Simulation summary

| Crystal | Symmetry | Method | Remark | E_form [eV per atom] | lab value |
|---|---|---|---|---|---|
| CdGa4P4Se | Cm, No. 8 | HSE | - | -0.51 | - |
| AgAuI4 (silver gold iodide) | C2/m, No. 12 | SOGGA11 | doubtful: it includes the strain energy of another functional's geometry | 0.06 | - |
| Re2GaC (rhenium gallium carbide) | P63/mmc, No. 194 | MS0 | - | 0.47 | - |
| Ta5Sn2C3 | R-3m | r²SCAN | - | -0.45 | - |
| Pb4SbBr5 | C2/m, No. 12 | SevenNet-l3i5 (machine-learned potential) | - | -0.77 | - |
| Sn6CuTeSe | P-6, No. 174 | rMS-RPBEl | doubtful: it includes the strain energy of another functional's geometry | 0.04 | - |
| Fe2Ga2Se5 | P-3m1 | r2SCAN+rVV10 | not the ground state | -0.44 | - |
| IrNi11 | P-62m | GGA-PBEsol | - | 0.03 | - |
| VO (vanadium oxide) | P4/nmm, No. 129 | GGA-PBEsol | - | -1.76 | VO (Fm-3m): formation enthalpy = -418.4 kJ/mol, or -2.168 eV/atom (298 K) |
| NbMn2Te6 (niobium manganese telluride) | C2/m, No. 12 | rVV10 | - | -0.21 | - |
| Cu2ZrS3 (copper zirconium sulfide) | P21/m, No. 11 | r2SCAN+D3(BJ) | - | -1.00 | - |
| La6Al2O (lanthanum aluminum oxide) | Fm-3m, No. 225 | r²SCAN | - | -0.81 | - |
| Pb2Cd2BeSe5 (lead cadmium beryllium selenide) | Cm, No. 8 | r²SCAN | - | -0.63 | - |
| Cu2GaAlTe2Se2 | C2 | SCAN | doubtful: it includes the strain energy of another functional's geometry | -0.45 | - |
| DySH | P-6m2, No. 187 | GGA-PBEsol | - | -1.56 | - |
| intermetallic Pt2Ag | Cmmm, No. 65 | LDA | doubtful: it includes the strain energy of another functional's geometry | 0.09 | - |
| ordered Hg0.5Mg0.5S0.75Te0.25 | Cm, No. 8 | SevenNet-l3i5 (machine-learned potential) | - | -0.65 | - |
| ordered PbHgSe0.5Te0.75S0.75 | Pm, No. 6 | r²SCAN | - | -0.32 | - |
| intermetallic ZrTaAu8 | P4/m, No. 83 | MACE-MPA-0 (machine-learned potential) | - | -0.20 | - |
| C18H12N2S2 | C2, No. 5 | rVV10 | - | -0.03 | - |
| intermetallic LaCuAl | P-6m2, No. 187 | optB88-vdW | - | -0.32 | - |
| ordered In2Ga0.5Al0.5Pd | P-6m2, No. 187 | GGA-PBEsol | - | -0.21 | - |
| intermetallic Ag3Al5 | Cm, No. 8 | PET-MAD-S 1.6 (machine-learned potential) | - | -0.02 | - |
| LuZnGe (lutetium zinc germanide) | P63/mmc, No. 194 | GGA-PBEsol | - | -0.58 | - |